First-principles data

According to r²SCAN with the coupling to phonons, trigonal Al2 Mg1 Si2 (#164) (spin-orbit: if heavy) has a Sommerfeld coefficient γ (r2SCAN, SOC-corrected where applicable) of 1.93 mJ/(mol K²).